Calculated properties

rocksalt hafnium nitride, dilute limit of P doping; DFT-r2SCAN (remark: it replaces N; with a chemical potential of -3.23 eV for the replaced atom); impurity solution energy relative to its pure element 0.29 eV